First-principles data

GW (G0W0 from r2SCAN) gives pyrochlore lutetium dititanate (Fd-3m, cubic) a calculated VBM–CBM gap of 4.36 eV.

DFT-r2SCAN gives Rh2NiSn intermetallic (Fm-3m, cubic) a calculated VBM–CBM gap of 0.00 eV.

GW (G0W0 from r2SCAN) gives lutetium aluminum oxide (Lu3AlO6) (R-3, rhombohedral) a calculated VBM–CBM gap of 6.88 eV.

DFT-r2SCAN predicts that strontium gallium nitride (Sr5Ga2N4) (Cmce, orthorhombic) has a calculated VBM–CBM gap of 0.00 eV.

DFT-HSE06 predicts that Pb2Cu3Cl8 (C2/m) has a calculated VBM–CBM gap of 0.11 eV.

DFT-HSE06 predicts that barium strontium tin oxide (Ba4SrSn3O12) (Im-3m, cubic) has a calculated VBM–CBM gap of 0.20 eV.

GW (G0W0 from r2SCAN) predicts that LaCuW2O8 (P-1) has a calculated VBM–CBM gap of 2.73 eV.

GW (G0W0 from HSE06) gives tetragonal copper cadmium germanium selenide a calculated VBM–CBM gap of 1.12 eV. As measured, it has a band gap of 1.29 eV (stannite, 300 K, indirect).

DFT-HSE06 gives magnesium iron oxide (Mg3Fe3O8) (R-3m, rhombohedral) a calculated VBM–CBM gap of 0.32 eV.

DFT-HSE06 predicts that rubidium plutonium selenide (Rb2Pu3Se6) (C2/m, monoclinic) has a calculated VBM–CBM gap of 0.62 eV.

DFT-HSE06 predicts that barium lanthanum palladium oxide (Ba2LaPdO6) (Fm-3m, cubic) has a calculated VBM–CBM gap of 0.47 eV.

GW (G0W0 from r2SCAN) predicts that gallium vanadium oxide (GaV3O8) (Cm, monoclinic) has a calculated VBM–CBM gap of 0.74 eV.

GW (G0W0 from r2SCAN) gives Ag1 Ge1 O5 Sb1 (C2/c, monoclinic) a calculated VBM–CBM gap of 3.10 eV.

DFT-HSE06 predicts that rubidium iron chloride (Rb2Fe2Cl7) (C2/m, monoclinic) has a calculated VBM–CBM gap of 1.25 eV.

GW (G0W0 from r2SCAN) predicts that stannite-type AZTS has a calculated VBM–CBM gap of 1.55 eV.

DFT-HSE06 gives potassium chromium thorium oxide (KCr2ThO8) (C2, monoclinic) a calculated VBM–CBM gap of 0.33 eV.